DFT results

Calculations on an O atom (bonded to 2 Hf at 1.95 to 2.01 Å with an angle of 166°; 3.6 Å from the defect's centre; 2.5 Å into the amorphous HfO2 from the interface) at a Ge dangling bond (backed by two Ge and one O) with added Cl (charge 0; 0.1 Å into the amorphous HfO2 from the interface) in a stack of HfO₂/Ge(001) with PBEsol ΔSCF on HSE06 geometries (remark: atoms' shifts narrowly missed their lab check; one small model of the interface) yield a core-level O 1s binding-energy shift (relative to the same atom without the defect) of -0.37 eV, an initial-state part of the O 1s shift (relative to the same atom without the defect) of -0.28 eV and a final-state (screening) part of the O 1s shift (relative to the same atom without the defect) of -0.09 eV. With PBEsol ΔSCF on HSE06 geometries, we obtain for an O atom (bonded to 2 Zn at 1.90 Å and 1 In at 2.01 Å; 2.5 Å from the defect's centre; 0.3 Å into the amorphous InGaZnO4 from the interface) at an O vacancy (charge 0; 2.4 Å into the amorphous InGaZnO4 from the interface) in a stack of amorphous HfO₂ on an amorphous InGaZnO₄ substrate (remark: atoms' shifts narrowly missed their lab check; one small model of the interface; includes a wider rearrangement of the stack; atoms move off their sites) a core-level O 1s binding-energy shift (relative to the same atom without the defect) of 0.27 eV, an initial-state part of the O 1s shift (relative to the same atom without the defect) of 0.42 eV and a final-state (screening) part of the O 1s shift (relative to the same atom without the defect) of -0.15 eV. Calculations on an O atom (in C5HF6O2; bonded to C, and to Si of the surface; one of 2 alike) of reacted hexafluoroacetylacetone (enol) (split into C5HF6O2 (on N and Si) and H (on N)) on clean β-Si₃N₄(0001) surface (surface coverage 0.67 nm⁻²) with HSE06 ΔSCF on r²SCAN+rVV10 geometries (remark: not checked against measurements; the surface is metastable, as it has a lower form; other products may be lower) yield a core-level O 1s binding-energy shift (relative to O bonded to C in gaseous Hhfac) of -1.26 eV. With r²SCAN ΔSCF on HSE06 geometries, we obtain for an O atom (bonded to 1 H at 0.97 Å, 1 Al at 1.96 Å and 2 In at 2.19 to 2.46 Å; bonded to the added H; 0.5 Å into the amorphous Al2O3 from the interface) at interstitial H (charge +1; 1.2 Å into the amorphous Al2O3 from the interface) in a stack of amorphous Al2O3 on amorphous In3GaZn2O8 (remark: atoms' shifts narrowly missed their lab check; one small model of the interface; includes a wider rearrangement of the stack) a core-level O 1s binding-energy shift (relative to the mean line inside the amorphous Al2O3 without the defect) of 1.14 eV. With r²SCAN ΔSCF, we obtain for a hydroxyl's O at interstitial H (charge +1) in low-density a-InGaZnO₄ model with ρ = 4.75 g·cm⁻³ (remark: a learned potential made the glass; without the cell's charged background, about 0.2 eV higher per unit of positive charge; some sites aren't minima in HSE06; some sites include a lasting rearrangement of the glass) a core-level O 1s binding-energy shift (relative to its element's mean in the defect-free film, mean over 33 sites) of 1.70 eV, a core-level O 1s binding-energy shift (relative to its element's mean in the defect-free film, lowest of 33 sites) of 0.92 eV and a core-level O 1s binding-energy shift (relative to its element's mean in the defect-free film, highest of 33 sites) of 2.30 eV. With r²SCAN ΔSCF, we obtain for an O atom (neighbours Zn at 2.00 Å (which has 4 O), Zn at 2.00 Å (4 O), Zn at 2.09 Å (4 O), In at 2.16 Å (5 O); 3.21 Å from the defect) at an O vacancy (charge 0; the missing O was bonded to 2 In and 2 Zn; nearest metals In at 1.5 Å, In at 2.0 Å, Zn at 2.5 Å, Zn at 2.9 Å and Zn at 3.0 Å) in amorphous indium zinc oxide with an atomic In:Zn ratio of 1:3 (remark: not checked against measurements; a learned potential made the glass; includes a lasting rearrangement of the glass) a core-level O 1s binding-energy shift (relative to its element's mean in the defect-free film) of 0.80 eV. With HSE06 ΔSCF, we obtain for an O atom (bonded to 1 B at 1.35 Å and 1 Si at 1.67 Å with an angle of 136°; bonded to the added B; 0.3 Å into the Si from the Si/SiO2 interface at the channel's lower face) at a Si dangling bond (backed by two Si and one O) with B in place of the Si (charge 0; 1.0 Å into the Si from the Si/SiO2 interface at the channel's lower face) in a stack of La-doped HfO₂/SiO₂ bilayer on the Si(001) substrate (remark: atoms' shifts narrowly missed their lab check; one small model of the interface; includes this model's interface dipole) a core-level O 1s binding-energy shift (relative to the mean line inside the amorphous SiO2 on the channel's upper face without the defect) of -0.79 eV. Calculations on an O atom (neighbours Ga at 1.84 Å (which has 4 O), Ga at 1.88 Å (3 O), In at 2.17 Å (6 O); 2.49 Å from the defect) at an O vacancy (charge 0; the missing O was bonded to 1 In and 2 Ga; nearest metals Ga at 1.5 Å, In at 1.6 Å, Ga at 2.6 Å, Ga at 3.3 Å and In at 3.4 Å) in amorphous indium gallium oxide with an atomic In:Ga ratio of 1:1 with r²SCAN ΔSCF (remark: not checked against measurements; a learned potential made the glass) yield a core-level O 1s binding-energy shift (relative to its element's mean in the defect-free film) of 0.03 eV. With PBEsol ΔSCF on HSE06 geometries, we obtain for an O atom (bonded to 3 Hf at 2.04 to 2.07 Å; 2.6 Å from the defect's centre; 3.6 Å into the amorphous HfO2 from the interface) at an O vacancy (charge 0; 5.3 Å into the amorphous HfO2 from the interface) in a stack of HfO₂/Si(001) (remark: atoms' shifts narrowly missed their lab check; one small model of the interface) a core-level O 1s binding-energy shift (relative to the mean line inside the amorphous HfO2 without the defect) of -0.24 eV, an initial-state part of the O 1s shift (relative to the mean line inside the amorphous HfO2 without the defect) of -0.20 eV and a final-state (screening) part of the O 1s shift (relative to the mean line inside the amorphous HfO2 without the defect) of -0.04 eV. Calculations on an O atom (bonded to Mo; one of 2 alike) of intact adsorbed MoO2Cl2 on AlN(10-10), with one F on each top Al and one H on each top N (coverage 1.08 per nm²) with HSE06 ΔSCF on r²SCAN+rVV10 geometries (remark: not checked against measurements) yield a core-level O 1s binding-energy shift (relative to O bonded to Mo in gaseous MoO2Cl2) of -1.29 eV. Calculations on an O atom (neighbours In at 2.16 Å (which has 6 O), In at 2.17 Å (6 O), In at 2.19 Å (5 O), In at 2.20 Å (5 O); 2.98 Å from the defect) at an O vacancy (charge +2; the missing O was bonded to 2 In and 2 Zn; nearest metals In at 2.3 Å, In at 2.6 Å, Zn at 2.7 Å, Zn at 3.0 Å and Zn at 3.1 Å) in amorphous InGaZnO_x (In/Ga/Zn molar ratio 2/1/3) with HSE06 ΔSCF on r²SCAN geometries (remark: not checked against measurements; a learned potential made the glass; without the cell's charged background, about 0.2 eV higher per unit of positive charge) yield a core-level O 1s binding-energy shift (relative to its element's mean in the defect-free film) of 0.56 eV. Calculations on an O atom (neighbours Ga at 1.85 Å (which has 4 O), Zn at 1.92 Å (4 O), In at 2.06 Å (4 O); 3.04 Å from the defect) at an O vacancy holding one H (charge +1; as H on metal; the missing O was bonded to 1 In, 1 Ga and 1 Zn; nearest metals Zn at 2.0 Å, Ga at 2.0 Å, In at 2.9 Å, Ga at 3.1 Å and Ga at 3.2 Å) in amorphous InGaZnO_x (In/Ga/Zn molar ratio 1/2/1) with HSE06 ΔSCF on r²SCAN geometries (remark: not checked against measurements; a learned potential made the glass; without the cell's charged background, about 0.2 eV higher per unit of positive charge) yield a core-level O 1s binding-energy shift (relative to its element's mean in the defect-free film) of 0.67 eV. With r²SCAN ΔSCF on r²SCAN+rVV10 geometries, we obtain for an O atom (bonded to 2 H, and to Zr of the surface; donating an H bond to O) of intact adsorbed H2O on monoclinic ZrO₂(1̄11) hydroxylated to 4.5 bridged OH groups/nm² (surface coverage 0.75 nm⁻²) (remark: not checked against measurements; a bond of the surface opens) a core-level O 1s binding-energy shift (relative to O bonded to 2 H in gaseous H2O) of -2.31 eV, an initial-state part of the O 1s shift (relative to O bonded to 2 H in gaseous H2O) of 0.31 eV and a final-state (screening) part of the O 1s shift (relative to O bonded to 2 H in gaseous H2O) of -2.62 eV. Calculations on the aluminum-hydrogen pair (Al(Ti)–Hᵢ) in rutile titania (charge 0, atom: O with 1 H at 0.98 Å, 1 Al at 1.95 Å and 2 Ti at 2.15 to 2.16 Å, 1.0 Å from the defect) with PBEsol ΔSCF on r²SCAN geometries (remark: such values missed their lab check) yield a core-level O 1s binding-energy shift (relative to the perfect crystal) of 1.69 eV. Calculations on an O atom (bonded to 1 Al at 1.80 Å, 1 Ga at 1.90 Å and 2 Zn at 2.01 to 2.19 Å; 2.6 Å from the defect's centre; 0.4 Å into the amorphous Al2O3 from the interface) at an O vacancy with added N (charge +2; spin moment 1 μB; 0.6 Å into the amorphous InGaZn4O7 from the interface) in a stack of amorphous Al₂O₃ on an amorphous InGaZn₄O₇ substrate with HSE06 ΔSCF (remark: atoms' shifts narrowly missed their lab check; one small model of the interface; the mean of any spin-split line; includes a wider rearrangement of the stack) yield a core-level O 1s binding-energy shift (relative to the same atom without the defect) of 0.16 eV. Calculations on an O atom (bonded to 1 Si at 1.64 Å and 2 Hf at 2.26 to 2.33 Å; 2.6 Å from the defect's centre; 1.0 Å into the amorphous HfO2 from the interface) at interstitial H (charge -1; 1.5 Å into the amorphous SiO2 from the interface) in a stack of amorphous HfO₂ on an amorphous SiO₂ substrate with r²SCAN ΔSCF on HSE06 geometries (remark: atoms' shifts narrowly missed their lab check; one small model of the interface) yield a core-level O 1s binding-energy shift (relative to the same atom without the defect) of -0.04 eV. With LAK ΔSCF on r²SCAN geometries, we obtain for an O atom (neighbours Ga at 1.83 Å (which has 4 O), Zn at 1.92 Å (4 O), Zn at 2.00 Å (3 O); 3.23 Å from the defect) at an O vacancy (charge 0; the missing O was bonded to 4 Zn; nearest metals Zn at 1.8 Å, Zn at 1.8 Å, Zn at 1.9 Å, Zn at 3.0 Å and Ga at 3.3 Å) in amorphous gallium zinc oxide with an atomic Ga:Zn ratio of 1:1 (remark: not checked against measurements; a learned potential made the glass) a core-level O 1s binding-energy shift (relative to its element's mean in the defect-free film) of -0.72 eV. Calculations on an O atom (bonded to 2 Al at 1.78 to 1.89 Å and 1 Ga at 1.90 Å; 1.4 Å into the amorphous Al2O3 from the interface) in a stack of amorphous Al₂O₃ on an amorphous InGa₃Zn₂O₈ substrate with HSE06 ΔSCF (remark: atoms' shifts narrowly missed their lab check; one small model of the interface) yield a core-level O 1s binding-energy shift (relative to the mean line inside the amorphous Al2O3) of 0.45 eV. With r²SCAN ΔSCF on r²SCAN+rVV10 geometries, we obtain for an O atom (in ClO2W; bonded to W, and to Cu of the surface; one of 2 alike) of reacted WO2Cl2 (split into ClO2W (on Cu) and Cl (on Cu)) on adsorbate-free Cu(111) (surface coverage 1.14 nm⁻²) (remark: not checked against measurements; other products may be lower) a core-level O 1s binding-energy shift (relative to O bonded to W in gaseous WO2Cl2, after adding the adsorbate-free surface's work function) of -3.07 eV, an initial-state part of the O 1s shift (relative to O bonded to W in gaseous WO2Cl2, after adding the adsorbate-free surface's work function) of -0.04 eV and a final-state (screening) part of the O 1s shift (relative to O bonded to W in gaseous WO2Cl2, after adding the adsorbate-free surface's work function) of -3.03 eV. With LAK ΔSCF on r²SCAN geometries, we obtain for an O atom (neighbours Zn at 1.93 Å (which has 4 O), Zn at 1.96 Å (5 O), Zn at 1.97 Å (4 O), In at 2.08 Å (5 O)) in amorphous InGaZnO_x (In/Ga/Zn molar ratio 3/2/1) (quenched sample no. 3, free of defects) (remark: not checked against measurements; a learned potential made the glass) a core-level O 1s binding-energy shift (relative to its element's mean in the defect-free film) of 0.25 eV. With HSE06 ΔSCF on r²SCAN geometries, we obtain for an O atom (of a hydroxyl; neighbours Zn at 2.05 Å (which has 3 O), Zn at 2.08 Å (5 O), Zn at 2.16 Å (5 O); H at 0.968 Å; 0.97 Å from the defect) at interstitial H (charge -1; as a hydroxyl; nearest metals Zn at 2.2 Å, Zn at 2.4 Å, Zn at 2.4 Å, Zn at 2.4 Å and Zn at 2.7 Å) in amorphous gallium zinc oxide with an atomic Ga:Zn ratio of 1:2 (remark: a learned potential made the glass; metals trap two of the electrons, and in HSE06 such forms are almost never as stable as charge +1; includes a lasting rearrangement of the glass; without the cell's charged background, about 0.2 eV higher per unit of positive charge) a core-level O 1s binding-energy shift (relative to its element's mean in the defect-free film) of 1.07 eV. Calculations on an O atom (neighbours Zn at 1.92 Å (which has 4 O), Zn at 1.95 Å (3 O), Zn at 2.04 Å (4 O), Zn at 2.08 Å (4 O); 3.32 Å from the defect) at an O vacancy (charge 0; the missing O was bonded to 1 In and 3 Zn; nearest metals Zn at 1.7 Å, In at 1.8 Å, Zn at 2.1 Å, Zn at 2.2 Å and Zn at 3.2 Å) in amorphous In-Zn oxide (In:Zn = 1:5) with LAK ΔSCF on r²SCAN geometries (remark: not checked against measurements; a learned potential made the glass; includes a lasting rearrangement of the glass) yield a core-level O 1s binding-energy shift (relative to its element's mean in the defect-free film) of 0.54 eV. Calculations on an O atom (bonded to 1 O at 1.44 Å, 2 Hf at 2.25 to 2.37 Å and 1 La at 2.47 Å; bonded to the added La; 2.4 Å into the amorphous HfO2 from the interface) at an O vacancy with 2 La in place of 2 Hf beside it (charge +2; 1.5 Å into the amorphous HfO2 from the interface) in a stack of amorphous HfO₂ on an amorphous In₂O₃ substrate with PBEsol ΔSCF on HSE06 geometries (remark: atoms' shifts narrowly missed their lab check; one small model of the interface; includes a wider rearrangement of the stack; a final state kept from drawing electrons into an empty level; includes this model's interface dipole) yield a core-level O 1s binding-energy shift (relative to the mean line inside the amorphous In2O3 without the defect) of 2.64 eV, an initial-state part of the O 1s shift (relative to the mean line inside the amorphous In2O3 without the defect) of 2.21 eV and a final-state (screening) part of the O 1s shift (relative to the mean line inside the amorphous In2O3 without the defect) of 0.43 eV. With HSE06 ΔSCF, we obtain for an O atom (bonded to 1 Si at 1.61 Å and 1 Hf at 2.15 Å with an angle of 125°; 6.3 Å from the defect's centre; 0.7 Å into the amorphous SiO2 from the interface) at interstitial H (charge -1; 0.4 Å into the amorphous SiO2 from the interface) in a stack of orthorhombic Hf₀.₅Zr₀.₅O₂(100)/amorphous SiO₂ stack (remark: atoms' shifts narrowly missed their lab check; one small model of the interface; the alloy is an ordered stand-in) a core-level O 1s binding-energy shift (relative to the same atom without the defect) of -0.20 eV. With HSE06 ΔSCF on r²SCAN geometries, we obtain for an O atom (neighbours Ga at 1.82 Å (which has 4 O), Zn at 1.91 Å (4 O), Zn at 1.94 Å (4 O); 2.64 Å from the defect) at interstitial H (charge -1; as H on metal; nearest metals Zn at 1.6 Å, Ga at 1.9 Å, Ga at 2.7 Å, Zn at 2.7 Å and Zn at 3.6 Å) in amorphous InGaZnO_x (In/Ga/Zn molar ratio 1/3/2) (remark: not checked against measurements; a learned potential made the glass; usually not the lowest form at this charge; without the cell's charged background, about 0.2 eV higher per unit of positive charge) a core-level O 1s binding-energy shift (relative to its element's mean in the defect-free film) of -0.83 eV. Calculations on an O atom (bonded to 3 Al at 1.80 to 1.98 Å; 4.7 Å from the defect's centre; 1.2 Å into the amorphous Al2O3 from the interface) at an O vacancy (charge +2; 2.0 Å into the amorphous Al2O3 from the interface) in a stack of amorphous Al2O3 on amorphous InGaZnO4 with PBEsol ΔSCF on HSE06 geometries (remark: atoms' shifts narrowly missed their lab check; one small model of the interface; includes a wider rearrangement of the stack; not converged with the cell's size) yield a core-level O 1s binding-energy shift (relative to the mean line inside the amorphous Al2O3 without the defect) of 0.64 eV and an initial-state part of the O 1s shift (relative to the mean line inside the amorphous Al2O3 without the defect) of 0.83 eV. Calculations on a hydroxyl's O at interstitial H (charge +1) in amorphous InGaZnO_x (In/Ga/Zn molar ratio 10/1/1) with HSE06 ΔSCF on r²SCAN geometries (remark: a learned potential made the glass; without the cell's charged background, about 0.2 eV higher per unit of positive charge; some sites aren't minima in HSE06; some sites include a lasting rearrangement of the glass) yield a core-level O 1s binding-energy shift (relative to its element's mean in the defect-free film, mean over 28 sites) of 1.55 eV, a core-level O 1s binding-energy shift (relative to its element's mean in the defect-free film, lowest of 28 sites) of 0.79 eV, a core-level O 1s binding-energy shift (relative to its element's mean in the defect-free film, highest of 28 sites) of 2.35 eV, a core-level O 1s binding-energy shift (relative to its element's mean in the defect-free film, mean over the 6 sites where it's bonded to 2 In) of 1.47 eV, a core-level O 1s binding-energy shift (relative to its element's mean in the defect-free film, mean over the 7 sites where it's bonded to 2 In and 1 Zn) of 1.61 eV and a core-level O 1s binding-energy shift (relative to its element's mean in the defect-free film, mean over the 13 sites where it's bonded to 3 In) of 1.62 eV. Calculations on the aluminum-aluminum pair (Al(La)–Al(La)) in hexagonal lanthana (space group P3̄m1, #164) (charge 0, atom: O with 2 Al at 1.81 to 1.86 Å and 2 La at 2.56 to 2.57 Å, 1.8 Å from the defect) with HSE06 ΔSCF on r²SCAN geometries (remark: such values missed their lab check) yield a core-level O 1s binding-energy shift (relative to the same site in the perfect crystal) of 1.33 eV and a core-level O 1s binding-energy shift (relative to the mean over O's sites in the perfect crystal) of 1.46 eV. With LAK ΔSCF on r²SCAN geometries, we obtain for an O atom (neighbours Ga at 1.82 Å (which has 4 O), Zn at 1.97 Å (4 O), In at 2.11 Å (5 O)) in amorphous In-Ga-Zn oxide (In:Ga:Zn = 3:1:1) (defect-free, quenched sample 7) (remark: not checked against measurements; a learned potential made the glass) a core-level O 1s binding-energy shift (relative to its element's mean in the defect-free film) of 0.20 eV. With PBEsol ΔSCF on r²SCAN+rVV10 geometries, we obtain for an O atom (in C5H7O; bonded to C, and to 3 Ti of the surface) of reacted acetylacetone (enol) (split into C5H7O (on Ti), O (on Ti) and H (on Ti)) on adsorbate-free Ti(0001) (surface coverage 0.84 nm⁻²) (remark: not checked against measurements; other products may be lower) a core-level O 1s binding-energy shift (relative to O bonded to C in gaseous Hacac, after adding the adsorbate-free surface's work function) of -1.02 eV. Calculations on an O atom (bonded to 1 Si at 1.61 Å and 1 Hf at 2.00 Å with an angle of 141°; bonded to the added Si; 4.1 Å into the monoclinic HfO2(010) from the electrode's outer plane) at Si on Hf's site (3.1 Å into the monoclinic HfO2(010) from the electrode's outer plane) in a stack of monoclinic HfO2(010) between TiN(001) electrodes with r²SCAN ΔSCF (remark: atoms' shifts narrowly missed their lab check; one small model of the interface; the stack has a lower, rebuilt form; includes a wider rearrangement of the stack) yield a core-level O 1s binding-energy shift (relative to the same atom without the defect) of 1.36 eV. With HSE06 ΔSCF on r²SCAN geometries, we obtain for gold at the gallium position (Au(Ga)) in β-gallium(III) oxide (space group C2/m, #12) (charge -2, on the Ga site with 6 O at 1.94 to 2.07 Å, atom: O with 2 Ga at 1.79 Å, 2.0 Å from the defect) (remark: such values missed their lab check) a core-level O 1s binding-energy shift (relative to the same site in the perfect crystal) of -1.84 eV and a core-level O 1s binding-energy shift (relative to the mean over O's sites in the perfect crystal) of -1.72 eV.